DFT results

Q: What does r2SCAN+rVV10//rev-vdW-DF2 give for tau-B₆Ni₂₃ (remark: not checked against measurements)?
A: The formation energy is -0.17 eV per atom.

Q: What does r2SCAN + SOC give for MgNi₂Sn intermetallic (Fm3̄m) (remark: not checked against measurements)?
A: The ρλ at constant λ is 8.23 ×10⁻¹⁶ Ω m².

Task: estimate the r2SCAN+rVV10 result for the etch step (*Si)2(*SiF)Si• + C2F6(g) → (*Si)2(*SiF)SiF + CF3(CF2)(g) (the dangling bond taking F from C2F6) on F-terminated Si(100)-(2×1), one F per dimer atom (in-plane supercell area: 1.18 nm2).
Answer: ΔE_ZPE for the barrier measured from the adsorbed state -0.07 eV, ZPE(TS) − ZPE(separated reactants) -0.05 eV, zero-point energy correction to the pre-reaction adsorption energy 0.02 eV and ZPE correction to the reaction energy (separated reactants → separated products) -0.05 eV

Task: estimate the r2SCAN+rVV10 result for bis(acetylacetonato)dicarbonylruthenium adsorbed on SiOCH model surface of methylated a-SiO₂ (2.8 Si-CH₃/nm², 1.4 OH/nm²) (1.45 nm² periodic slab model) (remark: not checked against measurements; one patch of a glass that a learned potential made; the slab may have a lower form).
Answer: ΔE_ads for the molecularly adsorbed state (negative = stable) -1.08 eV

Q: What does rev-vdW-DF2 give for the reaction NiCp2(g) + 6 SiH2Cl2(g) → NiSi2(s) + 2 CpH(g) + 4 SiHCl3(g) + 3 H2(g) (remark: this method missed its lab check, putting depositions too far uphill)?
A: The electronic reaction energy ΔEr is -2.48 eV, the Gibbs reaction energy at 200 °C, all gases at 1 bar each is -3.29 eV, the Gibbs reaction energy at 300 °C, all gases at 1 bar each is -3.46 eV and the Gibbs reaction energy at 400 °C, all gases at 1 bar each is -3.62 eV.

Task: estimate the RPBE//rev-vdW-DF2 result for the reaction of adsorbed Pt(CH₃) with adsorbed H to give adsorbed Pt and adsorbed CH₄ on the (111) surface of platinum (remark: this method puts whole depositions too far uphill).
Answer: ΔEr (each adsorbed species calculated separately) 0.16 eV

Task: estimate the rev-vdW-DF2 result for Cl in place of one W atom 4.6 Å below the W(100) surface (remark: this method missed its lab check on pure metals).
Answer: energy to replace one tungsten atom with chlorine, referred to gaseous HCl less half a molecule of H₂ and to solid tungsten 5.09 eV

Task: estimate the PBEsol result for an interstitial H atom in zinc blende GeSi (F4̄3m) (ordered cell, defect charge +1) (remark: rough, as an atom is too loosely held to be harmonic).
Answer: k_stretch(H–Si) for the nearest Si 7.4 eV/Å², k_stretch(H–Ge) for the nearest Ge 4.1 eV/Å², radial force constant kr between H and each of the 2nd to 4th closest neighbouring Ge atoms 0.5 eV/Å² and radial force constant kr between H and each of the 2nd to 4th closest neighbouring Si atoms 0.5 eV/Å²

Q: What does harmonic transition-state theory on RPBE//rev-vdW-DF2 give for the reaction TiCp(NH)Cl2* → TiCpNCl2* + H* on N/Ti-terminated TiN(100)?
A: The 200 °C forward rate constant, log10(k/s⁻¹) is 2.7, the 300 °C forward rate constant, log10(k/s⁻¹) is 4.5, the 400 °C forward rate constant, log10(k/s⁻¹) is 5.7 and the log10 of the reverse reaction rate per site in s⁻¹ at unit coverages and 300 °C is 7.4.

Q: What does transition-state theory with Eckart tunneling on PW6B95-D3(BJ)//ωB97X-D3(BJ) give for the gas-phase protolysis Ti(N(CH3)2)4 + CH3OH → Ti(N(CH3)2)3(CH3O) + HN(CH3)2 (remark: the same calculation in ωB97M-V missed its lab check on rates; overstated, as the saddle lies below the reactants)?
A: The log10(k∞/cm³ molecule⁻¹ s⁻¹) at 100 °C is -15.4, the log10(k∞/cm³ molecule⁻¹ s⁻¹) at 200 °C is -15.3, the log10(k∞/cm³ molecule⁻¹ s⁻¹) at 300 °C is -15.2 and the log10(k∞/cm³ molecule⁻¹ s⁻¹) at 400 °C is -15.1.

Q: What does r2SCAN + harmonic transition-state theory give for a 2Si+1Ga-backed N dangling-bond trap near Si₃N₄ on polar-face GaN (1.1 Å into the amorphous Si3N4 from interface 1, the Ga face, (0001), of GaN against Si3N4, total charge 0, reaction: N• + H2 → N-H + H) (remark: one path at one site in one model; the released atom ends up bonded, not free; the products have a lower arrangement; only H's modes are counted; no tunnelling; not checked against measurements)?
A: The reverse-rate isotope ratio, H over D, at T = 125 °C is 1.0 and the reverse-rate isotope ratio, H over D, at T = 400 °C is 1.1.

Task: estimate the ωB97M-V/SMD//B3LYP-D4 result for the third intermediate in the aqueous cleavage of the Si-Si bond of SiH-Si across the dimer of a nine-atom cage cut from Si(100) and capped with H (a cluster model of silicon) by F⁻ (3 further explicit waters, etchant at 1 mol/L, associative path; at this point: with the bond broken and a new group on the center).
Answer: IAO charge on the central Si atom 0.73 e and IAO atomic charge on the departing Si atom -0.41 e

Task: estimate the PBEsol on HSE06 geometries result for a N monovacancy adjacent to a B substitutional on Si in sinoite (disilicon dinitride oxide) (charge -1, spin 1/2, about C1 symmetry, nucleus: Si with 1 O at 1.64 Å and 3 N at 1.71 to 1.75 Å, 4.84 Å from the atom with the most spin) (remark: this charge is never the stable one; the isotropic part lacks core polarization).
Answer: isotropic HFCC of ²⁹Si -26.6 MHz and silicon-29 dipolar hyperfine coupling constant (A∥ − A_iso)/2 -1.67 MHz

Q: What does BEEF-vdW on rescaled rev-vdW-DF2 geometries give for I-substituted tetragonal MoSi₂(110) (one Mo site, 0.1 Å below the Mo/Si-terminated surface) (relaxed I position: off-site) (remark: the same calculation in rev-vdW-DF2 missed its lab check on pure metals; metastable, as the impurity lies lower away from the site)?
A: The energy to replace one molybdenum atom with iodine, referred to gaseous HI less half a molecule of H₂ and to solid molybdenum is 0.52 eV and the seg. energy (ref. like site at depth 4.6 Å, negative favors this site) is -7.76 eV.

Task: estimate the RPBE//rev-vdW-DF2 result for the reaction SiCl2* → SiCl* + Cl* on Mo(110) (remark: further bonds break past the saddle).
Answer: activation barrier relative to the adsorbed reactant 0.02 eV and saddle-point energy with respect to the gaseous reactant -2.09 eV

Q: What does PBEsol give for barium metatitanate (BaTiO₃) (P4mm) (tetragonal perovskite structure, in shear on (010) along [001], other stresses relaxed) (remark: the same calculation in r2SCAN missed its lab check; in r2SCAN the structure is unstable, or nearly so, even before it's strained; earlier instabilities weren't tested)?
A: The ideal shear strength τ_max (first peak of true stress vs. strain) is 10.4 GPa.

Q: What does HSE06-D3(BJ)//r2SCAN+rVV10 give for the etch step *TiCl2 + HCl(g) → *TiCl2-Cl + H (on 1 O) (HCl splitting its H-Cl bond) on chlorine-terminated rutile TiO₂ (110) facet with 2.6 bridging and 2.6 singly coordinated Cl per nm² (before the step, one Ti at the site has bonded neighbors O at 1.83, 1.84, 1.96, 2.01 Å and Cl at 2.47, 2.50 Å, simulation cell area 1.15 nm²) (remark: not checked against measurements; includes the strain of a crowded layer; sensitive to the slab's thickness)?
A: The E_ads before reaction (negative = bound) is -0.69 eV.

Q: What does LAK on r2SCAN geometries give for an In atom (bonded to 4 O; 3.47 Å from the defect) at interstitial H (charge -1; as H on metal; nearest metals Zn at 1.6 Å, In at 1.9 Å, In at 2.9 Å, Zn at 3.1 Å and In at 3.5 Å) in amorphous In-Zn oxide (In:Zn = 5:1) (remark: such values missed their lab check, which had only other elements; a learned potential made the glass; usually not the lowest form at this charge; the sign means little, as η is near 1)?
A: The nuclear quadrupole interaction constant C_Q(¹¹⁵In) is 321 MHz.

Q: What does PBE0-D3(BJ)//ωB97X-D3(BJ) give for the gas-phase reaction between MoI₄ and SiH₃ yielding MoI₃ and SiH₃I by abstraction (remark: the same calculation in ωB97M-V missed its lab check on activation energies)?
A: The transition-state enthalpy relative to the free reactants at 298 K for the quartet pathway is -69.7 kJ mol⁻¹.

Task: estimate the optB88-vdW//r2SCAN+rVV10 result for the reaction APTES → Si(OEt)2(C3H8N)* + OEt* (APTES = (3-aminopropyl)triethoxysilane) on pristine Ru(0001) (1.01 nm² periodic slab model) (remark: r2SCAN+rVV10 missed its lab check on barriers; crowded by its periodic images).
Answer: activation energy from the adsorbed state 0.20 eV and transition-state energy relative to the separated reactants -2.05 eV

Task: estimate the transition-state theory on rev-vdW-DF2//r2SCAN+rVV10 result for the reaction [C2H5O]* + MoF6 → F* + [C2H5O]MoF5 at a full inhibitor layer of ethanol (bound by EtOH + OH* → C2H5O* + H2O; 5.4 per nm²) on OH-terminated amorphous Al₂O₃ (7.2 OH nm⁻²) (lateral cell area 1.11 nm², under 10 Pa of gas) (remark: not checked against measurements; a higher saddle may lie on the way; from a constrained structure, not a true saddle; one patch of a glass that a learned potential made; the slab has a lower form; with estimated vibrations).
Answer: Arrhenius activation energy for reaction from the adsorbed state (400 °C) 0.20 eV, log10 of the first-order rate constant for reaction of the adsorbed species, in s⁻¹, at 400 °C 11.7, log kb (base 10, backward reaction, s⁻¹) at 400 °C 3.2 and log10 of the reactive uptake coefficient at 400 °C -4.8

Task: estimate the r2SCAN+rVV10 result for the reaction Zn(CH3)2(g) → ZnCH3* + CH3* (dissociative adsorption; ZnCH3 goes to the As atom and CH3 to the Ga atom) at two top atoms that surface each other across a trough (bare Ga and bare As) on clean GaAs(110) surface (1.35 nm² simulation cell) (remark: not checked against measurements).
Answer: E_ads before reaction (negative = bound) -0.72 eV and product energy referenced to the separated reactants -0.93 eV

Task: estimate the scalar-relativistic MP2 result for a neutral W atom interacting with a neutral Tl atom in vacuum (lowest-energy state found, zero impact parameter, as a function of c.m. collision energy) (remark: not checked against measurements).
Answer: distance of closest approach at 300 eV 1.026 Å

Task: estimate the ωB97M-V//PBE0-D3(BJ) result for the gas-phase reaction Al(CH3CH(CH2)CH3)2I → Al(CH3CH(CH2)CH3)2 + I (remark: not checked against measurements).
Answer: enthalpy of reaction at 298 K 367.3 kJ mol⁻¹

Task: estimate the r2SCAN + SOC result for rock salt zirconium(III) nitride (Fm3̄m) (remark: not checked against measurements; the phonons aren't converged).
Answer: electron-phonon coupling constant λ 0.843, transport e-ph coupling strength λtr 1.14 and Allen-Dynes logarithmic average phonon frequency 29.2 meV
Measurements on it find an electron–phonon coupling constant of 0.67.

Q: What does rev-vdW-DF2 on r2SCAN+rVV10 geometries give for the reaction Si-H + HCl → Si-Cl + H2 of one molecule with one Si-H bond in hydrogenated amorphous silicon carbonitride (SiCN:H) with 39% H (modelled as Si36N22C28H54) (at one 1.5 Å bond picked for a low product, with the attacked Si bonded to 1 H, 1 N and 2 C, and the leaving H to 1 Si) (remark: barely checked against measurements; the glass is a bond-switching model; probably about 0.2 eV too low, to judge by coupled cluster on molecules)?
A: The energy of the activated complex relative to the free gas and the bare glass is 0.81 eV and the ETS − E(lowest state of the molecule beside the bond) is 1.19 eV.

Q: What does scalar-relativistic ωB97M-V give for a neutral Kr atom interacting with a neutral Pt atom in vacuum (lowest-energy state found, zero impact parameter, as a function of c.m. collision energy) (remark: not checked against measurements; lacks spin-orbit coupling, which matters here)?
A: The distance of closest approach at 1 eV is 2.040 Å, the distance of closest approach at 3 eV is 1.887 Å, the distance of closest approach at 10 eV is 1.673 Å, the distance of closest approach at 30 eV is 1.446 Å and the distance of closest approach at 100 eV is 1.180 Å.

Q: What does one-shot HSE06 on r2SCAN+rVV10 orbitals and geometries give for an isolated slab with 2 metal-atom layers built from bulk ferroelectric Pca21 HfO₂ in the (001) orientation (polar axis along c, 2 H₂O adsorbed on each surface and 1 H⁺ transferred from the positive to the negative surface per 26 Å² cell) (remark: not checked against measurements; sensitive to the arrangement of H; the k-mesh can miss a band edge)?
A: The electron affinity (EA) based on the bulk conduction band edge, on the face with positive polarisation charge is 0.51 eV and the bulk-based EA of the negatively polarized surface is 0.66 eV.

Task: estimate the harmonic transition-state theory on optB88-vdW//rev-vdW-DF2 result for the fragmentation of surface-bound Mo(NH₂)F₄ into surface-bound MoF₄ and NH₂ on the (001) face of beta-Mo₂N terminated by molybdenum and nitrogen (remark: the same calculation in rev-vdW-DF2 missed its lab check on barriers; the program warned about an electronic state).
Answer: 200 °C forward rate constant, log10(k/s⁻¹) 3.1, 300 °C forward rate constant, log10(k/s⁻¹) 4.8, 400 °C forward rate constant, log10(k/s⁻¹) 6.1 and log10 of the reverse reaction rate per site in s⁻¹ at unit coverages and 300 °C 5.5

Q: What does ωB97X-D3(BJ) give for the gas-phase protolysis CoCp(CO)2 + HI → CoI(CO)2 + CpH?
A: The S(TS) − S(separated reactants) at 298 K and 1 bar on the singlet spin surface is -153.8 J/(mol K) and the ZPE contribution to ΔH‡ relative to the separated reactants on the singlet surface is 1.4 kJ mol⁻¹.

Task: estimate the PBE0-D3(BJ)//ωB97X-D3(BJ) result for the gas-phase dissociative ionization e⁻ + SnH3Cl → SnH2Cl + H⁺ + 2 e⁻ (remark: not checked against measurements).
Answer: thermodynamic energy threshold E_thr at 0 K 16.66 eV

Q: What does HSE06 at r2SCAN's lattice give for a Si substitutional on In adjacent to a N substitutional on O in bixbyite diindium trioxide (Ia3̄) (charge 0, C1 symmetry, local vibrational mode: the highest of 7 found about its light atoms, shared by the defect's Si and N) (remark: its lab check passed, but had no case like this; the structure may be metastable in r2SCAN)?
A: The harmonic wavenumber is 877 cm⁻¹.